Simulation summary

r2SCAN-L predicts that α-cesium chloride has a zone-centre transverse optical phonon frequency of 96.6 1/cm. When it is measured, the zone-centre TO phonon is 99 cm⁻¹ (infrared reflectivity oscillator fit).